Calculated properties

formula & space group & case & theory & remark & result & expt. \\
\hline
gamma-Ge$_{3}$N$_{4}$ & - & - & r²SCAN+D3(BJ) & - & enthalpy of formation -0.13 eV atom⁻¹ & Ge3N4 (phase not stated): formation enthalpy -65.3 kJ/mol, or -0.0967 eV/atom (298 K) \\
ZnPd5Al4 & P4/mmm & - & DFT (LDA) & - & average DOS within approximately ±0.2 eV of the Fermi level 0.323 states/eV per atom & - \\
CaZrF$_{6}$ & R$\bar{3}$ & on the lattice of CaTiF6 & DFT-HSE06 & - & calculated VBM–CBM gap 9.46 eV & - \\
FeCoAl2 & Fm-3m & - & DFT-r2SCAN & without LO-TO splitting & maximum zone-center phonon frequency (no LO-TO splitting) 378 cm⁻¹ & - \\
SrCa2N2 & P-3m1 & - & SevenNet-l3i5 (machine-learned potential) & - & polycrystalline shear modulus in the Voigt-Reuss-Hill approximation 26.91 GPa; Hill Young's modulus E$_{H}$ 70.80 GPa; C$_{11}$ 114.7 GPa; C$_{12}$ 52.58 GPa; C$_{13}$ 47.62 GPa; C$_{33}$ 71.03 GPa & - \\
ordered CdS$_{0.4}$Te$_{0.6}$ & Imm2 & - & N12 & - & enthalpy of formation -0.42 eV atom⁻¹ & - \\
LaAg$_{3}$Al$_{2}$ & Cmmm & - & optB88-vdW & - & average DOS within approximately ±0.2 eV of the Fermi level 0.457 states/eV per atom & - \\
InGaNAs & Pmn2$_{1}$ & - & DFT-r2SCAN & - & enthalpy of formation -0.23 eV atom⁻¹ & - \\
ZnV$_{2}$O$_{6}$ & Amm2 & - & DFT (LDA) & doubtful & hole effective mass m$_{h}$* harmonically averaged over directions 1.681 mₑ & - \\
Sr$_{4}$HfPbO$_{8}$ & P2/m & - & CAM-B3LYP & - & polycrystalline shear modulus in the Voigt-Reuss-Hill approximation 58.00 GPa; Hill Young's modulus E$_{H}$ 149.1 GPa; maximum phonon frequency at Γ (simulation cell) 644.5 cm⁻¹; Hill-averaged Poisson ratio 0.285; longitudinal sound speed in the polycrystalline material 5.365 km s⁻¹; transverse elastic wave velocity in the polycrystal 2.940 km s⁻¹ & - \\
LiScI$_{4}$ & P2/m & - & GW (G0W0 from HSE06) & - & calculated VBM–CBM gap 3.75 eV & - \\
W$_{2}$Nb$_{3}$C$_{5}$ & P$\bar{6}$m2 & on the lattice of W2Mo3C5 & DFT-r2SCAN & - & average DOS within approximately ±0.2 eV of the Fermi level 0.459 states/eV per atom & - \\
Pt$_{2}$AuCu & P4mm & - & r²SCAN+rVV10 & doubtful: the average over energy may be far from the value at the Fermi level itself, and can even change the other way & average DOS within approximately ±0.2 eV of the Fermi level 0.801 states/eV per atom; average band velocity magnitude at E$_{F}$ 4.408 10⁵ m/s & - \\
Rb$_{2}$Mg$_{2}$SbBi & P4mm & - & RS-DDH & - & calculated VBM–CBM gap 1.30 eV & - \\
pyrochlore Lu2Hf2O7 & Fd-3m & - & optB88-vdW & doubtful & hole effective mass m$_{h}$* harmonically averaged over directions 1.204 mₑ & - \\
Ta$_{3}$Nb$_{4}$ & I4/mmm & +1.5% biaxial strain in the (110) plane, other dimensions held & DFT-HSE06 & - & average DOS within approximately ±0.2 eV of the Fermi level 1.190 states/eV per atom; strain-induced change in total energy 9.791 meV atom⁻¹; mean in-plane stress σ$_{∥}$ (positive = tensile) 5.634 GPa & - \\
Al$_{4}$AsS$_{3}$ & I4/mmm & - & DFT-HSE06 & - & average DOS within approximately ±0.4 eV of the Fermi level 0.283 states/eV per atom; maximum phonon frequency at Γ (simulation cell) 286.6 cm⁻¹ & - \\
ScTaB$_{4}$ & P6/mmm & on the lattice of ScVB4 & DFT-PBEsol & doubtful & c-axis Drude plasma frequency 3.687 eV & - \\
ordered Hf$_{0.5}$Ti$_{0.5}$S$_{0.25}$Se$_{1.75}$ & P3m1 & +1% biaxial strain in the (0001) plane & r²SCAN+D3(BJ) & - & average volume per atom 23.5 Å3/atom & - \\
CsRbTe & P4/nmm & - & PET-MAD-S 1.6 (machine-learned potential) & - & enthalpy of formation -1.25 eV atom⁻¹ & - \\
BaPbTe$_{2}$ & R$\bar{3}$m & - & HISS & - & calculated VBM–CBM gap 2.41 eV & - \\
Ti$_{4}$AuC$_{2}$Sb & P$\bar{6}$m2 & - & LAK & - & average DOS within approximately ±0.2 eV of the Fermi level 0.538 states/eV per atom & - \\
NbRuRhGa & F$\bar{4}$3m & - & MS0 & - & average volume per atom 14.7 Å3/atom & - \\
MgSnN$_{2}$ & I4$_{1}$/amd & - & SG4 & without LO-TO splitting & maximum zone-center phonon frequency (no LO-TO splitting) 581 cm⁻¹ & - \\